rhombohedral Ni₂FePdO₆ (nickel iron palladium oxide) (R3), (01-12) slab, top layer 2 O, then NiPd and, on the other side, top layer 2 O, then NiFe
functional: DFT-r2SCAN
mean E_surf: 1.08 J/m²
average isotropic surface stress (positive = tensile): 1.8 N/m

cubic HfGe (hafnium germanide) (Fm-3m), (111) slab, top layer a half layer of Ge, then Hf
functional: DFT-r2SCAN
surface energy per unit area: 2.45 J/m²